## orthorhombic Sc2InN3 (#63), (001) facet, 4.5 Å thick film
HSEsol results
valence band maximum below the vacuum level: 4.72 eV

## HgGa2S2Se2 (P1), Al substituting for Hg, 1 in 5
PBEsol results
calculated max. energy gap near E_F: 1.276 eV
calculated energy separation between the highest filled and lowest empty states: 0.000 eV

## NiAs-type SnCu (#194)
vdW-DF3-opt2 results
density of states within about 0.4 eV of the Fermi energy: 0.303 states/eV per atom

## cubic Ti3Te (#223)
SG4 results
formation enthalpy: -0.45 eV atom⁻¹

## Pt5Ni7 (C2/m)
r2SCAN results
remark: without LO-TO splitting
highest-frequency Γ mode without LO–TO splitting: 249 cm^-1

## TaRu, (010) slab, around 10 angstroms thick, outermost ruthenium swapped out for cobalt
r2SCAN results
density of states within about 0.2 eV of the Fermi energy: 0.594 states/eV per atom
spin polarisation of the electronic states near the Fermi level: -6.95 %
largest local magnetic moment (spin contribution): 1.559 Bohr magnetons

## tetragonal TaCo3 (#139), (100) facet, 5.4 Å thick film
HISS results
remark: doubtful: the cells may be in different spin or electronic states, so their differences needn't come from the stated change
net magnetization: 1.16 μB per atom

## orthorhombic HgZn2S3 (#43), (010) facet, 17.6 Å thick film
BEEF-vdW results
electron affinity: 4.74 eV

## tetragonal AgIn5 (#123), (110) facet, 4.6 Å thick film
PBEsol results
density of states within about 0.2 eV of the Fermi energy: 0.588 states/eV per atom

## tetragonal Ti2Co3Al3 (#99), neutral vacancy on the Al sublattice (12-fold site), periodic cell with 32 atoms
LDA results
density of states within about 0.4 eV of the Fermi energy: 0.715 states/eV per atom

## Ba2Y4Se5S (C2/m)
r2SCAN results
average distance d_avg from S to the 6 nearest atoms: 2.783 angstrom
average distance d_avg from Se to the 6 nearest atoms: 3.042 angstrom

## In3GaSe4, isolated sheet
r2SCAN results
remark: doubtful
valence band maximum below the vacuum level: 6.23 eV

## tetragonal V2MoCr (#123)
HSE06 results
calculated band-gap energy: 0.00 eV

## MgCd4S5 (Cm), Cl substituting for S (site 2 of 5), 1 in 15
DD-r2SCANH results
calculated max. energy gap near E_F: 2.018 eV
calculated energy separation between the highest filled and lowest empty states: 0.000 eV

## Ir2Co, (110) slab, ~9 Å thick ({100} of the parent cubic lattice), outermost Co replaced by Rh
rev-vdW-DF2 results
WF: 5.66 eV

## orthorhombic WCrB (#71), (100) facet, 4.6 Å thick film
HISS results
WF: 4.28 eV